Within PET-OMAD-S (machine-learned potential), TaVSi2As2 (P4mm) (+1.2% biaxial strain in the (110) plane) is found to have a mean atomic volume of 15 Å³ per atom.

Within RPA@r2SCAN, PdNiZrSi2 (I-4m2, No. 119) is found to have a ΔEf of -0.7 eV per atom.

Within DFT (r2SCAN), Ag4Pt5 (I4/mmm, No. 139) is found to have an electronic DOS in a window of about ±0.2 eV centered on the Fermi energy of 0.538 states/eV per atom.

luzonite (Cu3AsS4) (under an applied pressure of 4.5 GPa) was studied in DFT (r2SCAN), where its absorption edge at α = 10 μm⁻¹ equals 0.911 eV, its spectral reflectance at 589 nm equals 28.18 %, its n(589 nm) equals 3.108, its optical constant k at λ = 589 nm equals 0.659, its n(193 nm) equals 2.237 and its optical constant k at λ = 193 nm equals 1.385. In the lab, Cu3AsS4 (enargite, Pmn21) at ambient pressure shows a refractive index of 3.14 (greatest principal value).

Within MACE-MPA-0 (machine-learned potential), GaCr7 (I4/mmm, No. 139) is found to have a C44 of 112.6 GPa, a polycrystalline Poisson's ratio ν (Hill average) of 0.243, a longitudinal wave velocity of the polycrystalline aggregate of 6.866 km s⁻¹, a S-wave velocity of the polycrystalline material of 3.999 km s⁻¹ and a θD^el of 574.4 K.

Within HSE12s, C16H4Cl4N4 (P-1) (at 1 GPa) is found to have a computed Eg of 2.2 eV.

Within DFT (PBEsol), Sc2GaN3 (Cmcm, No. 63) (Cmcm configuration, 22% heteroatomic pairs) is found to have a computed minimum direct band gap of 1.596 eV.

CuCsF3 (P4/mbm, No. 127) was studied in TASK, where its net spin moment equals 0.0 Bohr magnetons per atom.